Crystal & Space group & Method & Result & measured \\
\hline
troilite (FeS) & P-62c & r2SCAN+rVV10 & crystallographic density D$_{x}$ 4.92 g/cm³; atomization energy per atom 4.53 eV atom⁻¹ & density = 4.74 g/cm³ (α); FeS (phase not stated): cohesive energy = 792 kJ/mol (heats of formation) \\
TiTa3C & P21/m & PBEsol & crystallographic density D$_{x}$ 13.31 g/cm³; density of states at the Fermi level 0.82 per eV per atom & - \\